DFT results

| Crystal | Case | Functional | Remark | Result |
|---|---|---|---|---|
| a free-standing (110) film of 8 cation layers cut from polar orthorhombic (Pca21) ZrO2 | polar axis c, at +3% biaxial strain, bare | HSE06 on r²SCAN+rVV10 geometries | not checked against measurements; the k-mesh can miss a band edge | electron affinity measured from the bulk EC to the mean of the two surface vacuum levels 1.38 eV |
| a free-standing (011) film of 8 cation layers cut from polar orthorhombic (Pca21) HfO2 | polar axis c, 1×2 cell, with 3 × (OH⁻ added on the positive face and H⁺ added on the negative face) per 74 Å² cell | one-shot HSE06 on r²SCAN+rVV10 orbitals and geometries | not checked against measurements; it may have no barrier to the lower form; sensitive to the arrangement of H; only metastable; the k-mesh can miss a band edge | electron affinity from the bulk CBM at the positive polar surface 2.65 eV; bulk-referenced electron affinity (negative polarization face) 0.42 eV |
| free-standing (100) slab of monoclinic (P21/c) Hf0.5Zr0.5O2 with 6 cation layers | Hf and Zr in alternate planes, at +1.5% biaxial strain, bare | HSE06 on r²SCAN+rVV10 geometries | not checked against measurements; the k-mesh can miss a band edge | electron affinity measured from the bulk EC to the mean of the two surface vacuum levels 3.33 eV |
| a free-standing (100) film of 2 cation layers cut from θ (C2/m) Al2O3 | indexed on a 11.8 × 2.9 × 5.6 Å cell, bare | one-shot HSE06 on r²SCAN+rVV10 orbitals and geometries | not checked against measurements; the k-mesh can miss a band edge | electron affinity measured from the bulk EC to the mean of the two surface vacuum levels 1.38 eV |
| a free-standing (001) film of 6 cation layers cut from anatase (I41/amd) TiO2 | 2×2 cell, with 1 × (3 O replaced by 2 N) on each face per 57 Å² cell | one-shot HSE06 on r²SCAN+rVV10 orbitals and geometries | not checked against measurements; one-shot gaps come out too wide in this compound; the k-mesh can miss a band edge | electron affinity measured from the bulk EC to the mean of the two surface vacuum levels 3.92 eV |
| free-standing wz-ZnO(0001) (bulk space group P6_3mc, thickness of 3 cation layers) | 2×2 cell, with 2 × (OH⁻ added on the positive face and H⁺ added on the negative face) per 36 Å² cell | HSE06 on r²SCAN+rVV10 geometries | not checked against measurements; sensitive to the arrangement of H; the k-mesh can miss a band edge | electron affinity from the bulk CBM at the positive polar surface 2.39 eV; bulk-referenced electron affinity (negative polarization face) 3.34 eV |